DFT results

HSE06 on r²SCAN geometries predicts that a Zn atom (bonded to 4 O and 1 H; to 4 O without the defect; 2.00 Å from the defect) at an O vacancy holding two H (charge 0; as two H on metals; the missing O was bonded to 3 In and 1 Zn; nearest metals In at 2.1 Å, Zn at 2.3 Å, In at 2.5 Å, In at 2.6 Å and Zn at 3.4 Å) in amorphous In-Ga-Zn-O (In:Ga:Zn = 1:1:2) (remark: such values missed their lab check; a learned potential made the glass; includes a lasting rearrangement of the glass) has a ⁶⁷Zn NMR quadrupolar coupling parameter C_Q of 25.3 MHz.